Simulation summary

[r²SCAN] tetragonal CaMnC [P4/nmm]: average volume per atom = 16 A^3/atom
[r²SCAN] tetragonal Ra3Ba2Zr3O11 [P4/mmm]: average volume per atom = 17 A^3/atom
[r²SCAN] Fe2RhIrAl [I4mm]: average volume per atom = 13 A^3/atom
[r²SCAN+U] monoclinic Bi2Mn3O9 [P2/m]: average volume per atom = 16 A^3/atom